gaseous Si(OtBu)3, name: tris(tert-butoxo)silicon; ωB97X-D3(BJ); charge on the Si atom from Hirshfeld population analysis (HPA) 0.38 e; Hirshfeld charge on each tert-butoxo ligand -0.12 e; Hirshfeld spin density on Si 0.67; Hirshfeld spin population on each tert-butoxo ligand 0.11
gaseous SiCl2(NCO)⁻, singlet, anion of: dichloro(isocyanato)silicon; ωB97X-D3(BJ); charge on the Si atom from Hirshfeld population analysis (HPA) 0.03 e; Hirshfeld (stockholder) charge of each Cl atom -0.31 e; Hirshfeld charge on the isocyanato ligand -0.41 e
gaseous SiOBr2⁺, doublet, cation of: dibromooxosilicon; ωB97X-D3(BJ); charge on the Si atom from Hirshfeld population analysis (HPA) 0.62 e; charge on the O atom from Hirshfeld population analysis (HPA) -0.06 e; Hirshfeld (stockholder) charge of each Br atom 0.22 e; Hirshfeld spin density on Si 0.04; Hirshfeld spin density on O 0.88; Hirshfeld Nα − Nβ for each Br atom 0.04
gaseous SiMe3(NHtBu)⁺, doublet, cation of: (tert-butylamino)trimethylsilane; ωB97X-D3(BJ); charge on the Si atom from Hirshfeld population analysis (HPA) 0.47 e; least positive Hirshfeld group charge among the methyl ligands -0.01 e; max. Hirshfeld charge on one Me ligand 0.00 e; Hirshfeld charge on the tert-butylamido ligand 0.55 e; Hirshfeld spin density on Si 0.04; lowest integrated Hirshfeld spin density on a single CH3 ligand 0.00